Calculated properties

formula	system	theory	remark	⁷¹Ga C_Q [MHz]
amorphous Ga-Zn-O with Ga:Zn = 5:1	Ga atom (bonded to 4 O and 1 H; to 4 O without the defect; 1.87 Å from the defect) at interstitial H (charge -1; as H on metal; nearest metals Ga at 1.7 Å, Ga at 1.9 Å, Ga at 2.7 Å, Ga at 3.3 Å and Ga at 3.4 Å)	HSE06 on r2SCAN geometries	such values missed their lab check; a learned potential made the glass; usually not the lowest form at this charge	15.5
amorphous In-Ga-O with In:Ga = 1:5	Ga atom (bonded to 5 O; to 4 O without the defect; 3.82 Å from the defect) at an O vacancy (charge +2; the missing O was bonded to 3 Ga; nearest metals Ga at 1.6 Å, Ga at 2.4 Å, Ga at 3.1 Å, In at 3.3 Å and Ga at 3.6 Å)	HSE06 on r2SCAN geometries	such values missed their lab check; a learned potential made the glass; includes a lasting rearrangement of the glass; the sign means little, as η is near 1	-18.8
amorphous In-Ga-Zn oxide (In:Ga:Zn = 1:4:1)	Ga atom (bonded to 4 O at 1.83 to 1.87 Å) (the higher in coupling of 2 such), defect-free, quenched sample 8	r2SCAN with semicore states	such values missed their lab check; a learned potential made the glass	17.9
amorphous In-Ga-O with In:Ga = 1:2	Ga atom (bonded to 4 O; 3.31 Å from the defect) at interstitial H (charge -1; as H on metal; nearest metals In at 1.8 Å, In at 1.9 Å, Ga at 2.6 Å, Ga at 3.0 Å and Ga at 3.1 Å)	HSE06 on r2SCAN geometries	such values missed their lab check; a learned potential made the glass; usually not the lowest form at this charge; includes a lasting rearrangement of the glass	16.0